Simulation summary

* hydroxylated monoclinic ZrO2 (-111) facet with 4.5 μ-OH groups per nm², Ga atom (in C2H6Ga; bonded to 2 C, and to 2 O of the surface) of the adsorbed product of the step O-H* + GaMe3 → O-GaMe2* + CH4, 0.75 nm⁻² coverage: r2SCAN+rVV10 (remark: the product may have lower forms) shortest bond length Ga-C 1.97 Å, longest bond length Ga-C 1.98 Å, shortest bond length Ga-O (to the surface) 1.86 Å, longest bond length Ga-O (to the surface) 2.00 Å, height above the adsorbate-free surface's top heavy atom 0.9 Å